Simulation summary

Compound & Method & Remark & Kubo–Greenwood electrical resistivity at room temperature [μΩ-cm] \\
\hline
Ca$_{70}$Zr$_{20}$Mg$_5$P$_5$ glass & DFT-r2SCAN & a learned potential made the glass; the alloy has partly unmixed & 126 \\
amorphous W$_{56}$N$_{39}$Pd$_5$ & DFT-r2SCAN & a learned potential made the glass & 257 \\
Ni$_{61}$Pt$_{22}$B$_{17}$ glass & DFT-r2SCAN & a learned potential made the glass & 90.7 \\
amorphous Zr54Nb46 & DFT-r2SCAN & a learned potential made the glass; some cells are partly ordered & 127 \\
amorphous Mo44B26Zn18Al12 & DFT-r2SCAN & a learned potential made the glass & 183 \\
amorphous B$_{40}$Mo$_{31}$W$_{19}$Ti$_{10}$ & DFT-r2SCAN & a learned potential made the glass & 178 \\
Ni$_{61}$Si$_{23}$Mg$_{16}$ glass & DFT-r2SCAN & a learned potential made the glass & 122 \\
amorphous W56N39Si5 & DFT-r2SCAN & a learned potential made the glass & 295 \\